First-principles data

Task: estimate the vdW-DF3-opt2 result for Sb incorporated on the Si sublattice in LaGa2Si2 (space group P-3m1, No. 164) (site fraction 1/18) (remark: doubtful: it includes the strain energy of another functional's geometry).
Answer: energy of substitution -0.12 eV